Calculated properties

Ag1 Cu3 Ga4 Pt8 (Immm, No. 71) | SG4 (remark: doubtful: it includes the strain energy of another functional's geometry) | ΔH_mix relative to Pt2CuGa (I4/mmm) and Pt2AgGa (I4/mmm) 0.029 meV per atom